{"compound": "Sc2AlN3", "space_group": "Immm", "system": "-3% biaxial strain in the (001) plane", "method": "r2SCAN", "calculated band gap [eV]": 0.6}
{"compound": "hexagonal Al5 Co3 Ru2", "space_group": "P-6m2", "method": "SevenNet-0 (machine-learned potential)", "volume [Å³ per atom]": 14}
{"compound": "tetragonal Nb1 Se5 Ta1", "space_group": "I4mm", "method": "SevenNet-l3i5 (machine-learned potential)", "lowest optical phonon at the zone centre (negative if imaginary) [cm⁻¹]": -57.29}
{"compound": "beta′-AgZn", "method": "LDA", "Poisson's ratio (Hill average)": 0.395}